HSE06 run on a-O₀.₆₆₆₇Zr₀.₃₃₃₃, Ba on the Zr site, mean over sites (remark: this method missed its lab check; a learned potential made the glass; only 3 of 6 sites gave a value) finished: vertical level above valence band (charge -2 to -1) = 0.22 eV, vertical level below conduction band (charge -2 to -1) = 5.07 eV
r2SCAN+rVV10 run on a-Zr₀.₉₄Hf₀.₀₆O₂ (remark: a learned potential made the glass) finished: mean Born charge (Hf) = 5.05 e, mean Born charge (O) = -2.60 e, mean Born charge (Zr) = 5.20 e
r2SCAN run on a-Zn₀.₇₉Hf₀.₂₁O₁.₂₁ (remark: a learned potential made the glass) finished: static dielectric constant = 14.838
r2SCAN+rVV10 run on amorphous Si66La34 oxynitride with 26% N (remark: a learned potential made the glass) finished: density = 4.166 g/cm³, Young's modulus = 95.710 GPa, mean coordination of the cations = 5.044, mean bond length = 2.080 Å, formation energy = -2.750 eV/atom